Calculated properties

## gas-phase ligand-exchange reaction Ti(C$_2$H$_5$)Cl$_3$ + Zn(C$_2$H$_5$)$_2$ → Ti(C$_2$H$_5$)$_2$Cl$_2$ + Zn(C$_2$H$_5$)Cl
ωB97M-V//ωB97X-D3(BJ) results
remark: not checked against measurements; the saddle lies below the separated products; a lower saddle may exist
activation enthalpy at 298 K (from separated reactants, singlet path): 1.1 kJ/mol

## the aqueous cleavage of the In-N bond of In(OH)F(H2O)-NHIn(OH)2(H2O) (a cluster model of InN) by HF with H3O⁺, 3 further explicit waters, etchant at 1 mol/L, its parts already together, a path on which the metal first binds the new group
PBE0-D3(BJ)/SMD//B3LYP-D4 results
remark: this method missed its lab check; the change with temperature is unreliable; the metal has fewer neighbors than in many solids, so may react far more easily than its film; the metal may hold too few waters; ωB97M-V's barriers on metals are below measured ones; forms with a further bridge, which can be much lower, were left out
log10 of the Eyring rate per bond in s⁻¹ (80 °C, 1 mol/L of preassociated etchant): 0.2

## α-alumina (R$\bar{3}$c), lanthanum substitutional on aluminum neighboring a germanium substitutional on aluminum, charge +1, atom: O with 2 Al at 1.85 to 1.90 Å, 1 Ge at 1.93 Å and 1 La at 2.53 Å, 1.9 Å from the defect
r2SCAN ΔSCF results
remark: such values missed their lab check
core-level O 1s binding-energy shift (relative to the perfect crystal): 0.22 eV
initial-state part of the O 1s shift (relative to the perfect crystal): 0.61 eV
final-state (screening) part of the O 1s shift (relative to the perfect crystal): -0.39 eV

## gaseous WF(OH), name: fluoro(hydroxo)tungsten
binary-encounter-Bethe (BEB) theory on G0W0 levels//ωB97X-D3(BJ) results
remark: not checked against measurements; a ground state's spin is unsure
electron-impact ionization rate coefficient (Maxwellian electrons, kT = 2 eV): 8.5e-16 m³/s
electron-impact ionization rate coefficient (Maxwellian electrons, kT = 3 eV): 4.4e-15 m³/s
electron-impact ionization rate coefficient (Maxwellian electrons, kT = 5 eV): 2e-14 m³/s
electron-impact ionization rate coefficient (Maxwellian electrons, kT = 10 eV): 7.8e-14 m³/s